Task: estimate the DFT (PBE) result for CeRhHg2In3 (No. 115).
Answer: average DOS within approximately ±0.2 eV of the Fermi level 1.216 states/eV per atom, spin polarization P close to the Fermi level 54.78 % and largest atomic spin magnetic moment 0.539 μ_B

Task: estimate the r2SCAN meta-GGA result for beta-titanium.
Answer: average DOS within approximately ±0.2 eV of the Fermi level 2.224 states/eV per atom and Fermi velocity averaged over the Fermi surface 3.007 10⁵ m/s

Q: What does DFT (PBEsol) give for rock-salt SmO?
A: The average DOS within approximately ±0.2 eV of the Fermi level is 3.555 states/eV per atom, the Fermi velocity averaged over the Fermi surface is 0.626 10⁵ m/s, the spin polarization P close to the Fermi level is 95.41 %, the Voigt–Reuss–Hill shear modulus is 75.37 GPa, the polycrystalline Young's modulus (Hill) is 187.8 GPa and the stiffness matrix element C11 is 266.4 GPa.

Task: estimate the DFT (PBEsol) result for ordered NiGe0.5Si0.5 (No. 26) (-0.5% biaxial strain in the (010) plane).
Answer: average DOS within approximately ±0.2 eV of the Fermi level 0.278 states/eV per atom, E_strain 0.549 meV per atom and avg. in-plane stress (+ = tension) -1.338 GPa

Task: estimate the DFT (PBEsol) result for PdAuSn6Bi2 (No. 3) (-2.4% biaxial strain in the (100) plane) (remark: doubtful).
Answer: average DOS within approximately ±0.2 eV of the Fermi level 0.408 states/eV per atom

Q: What does DFT (PBEsol) give for PbSi3C2Ge2 (P3m1) (on the lattice of HfSi3C2Ge2)?
A: The average DOS within approximately ±0.2 eV of the Fermi level is 0.191 states/eV per atom.

Q: What does PW91 give for KLaFeBiO6 (F-43m) (on the lattice of KLaFeNbO6)?
A: The average DOS within approximately ±0.2 eV of the Fermi level is 0.562 states/eV per atom and the spin polarization P close to the Fermi level is -86.44 %.

Task: estimate the DFT (PBEsol) result for ordered Hf0.5Ti0.5Ge (No. 38) (+3% biaxial strain in the (001) plane, other dimensions held).
Answer: average DOS within approximately ±0.2 eV of the Fermi level 0.507 states/eV per atom, E_strain 29.33 meV per atom and avg. in-plane stress (+ = tension) 8.889 GPa

Q: What does DFT (PBEsol) give for hcp lanthanum (No. 194) (-2.4% uniaxial strain along [11-20])?
A: The average DOS within approximately ±0.2 eV of the Fermi level is 1.796 states/eV per atom, the Fermi velocity averaged over the Fermi surface is 3.693 10⁵ m/s, the E_strain is 1.624 meV per atom and the longitudinal stress in uniaxial tension (+) or compression (−) is -0.854 GPa.

Q: What does DFT (PBE) give for tungsten mononitride (WN) (No. 186)?
A: The average DOS within approximately ±0.2 eV of the Fermi level is 0.699 states/eV per atom, the E − E(WC-type) is 16.21 meV per atom, the Voigt–Reuss–Hill shear modulus is 73.21 GPa and the polycrystalline Young's modulus (Hill) is 203.2 GPa.
In the lab, WN (phase not stated) shows a Young's modulus of 390 GPa (single crystal).

Q: What does r2SCAN meta-GGA give for Mn4P (No. 221) (remark: not the ground state)?
A: The average DOS within approximately ±0.2 eV of the Fermi level is 0.569 states/eV per atom, the spin polarization P close to the Fermi level is -44.90 % and the largest atomic spin magnetic moment is 4.244 μ_B.

Q: What does DFT (PBEsol) give for ScMoAs2 (No. 187) (at 7.5 GPa)?
A: The average DOS within approximately ±0.2 eV of the Fermi level is 0.700 states/eV per atom.